Crystal  System  Functional  Remark  ⁷¹Ga NMR quadrupolar coupling parameter C_Q [MHz]
amorphous InGaZnO4 of low density (5.53 g/cm³)  Ga atom (bonded to 4 O; 2.42 Å from the defect) at an O vacancy holding two H (charge +2; as one H on metal and a hydroxyl; the missing O was bonded to 2 In and 1 Zn; nearest metals In at 2.1 Å, In at 2.1 Å, Zn at 2.6 Å, Zn at 3.6 Å and Zn at 3.6 Å)  LAK on r2SCAN geometries  such values missed their lab check; a learned potential made the glass  -22.8